r2SCAN gives NbW$_{2}$B$_{3}$ (Cmcm, No. 63) a volume of 10.7 Å³ per atom.
r²SCAN+U predicts that CuFe₄LiO₈ (P4₃2₁2) has a formation energy of -1.60 eV per atom.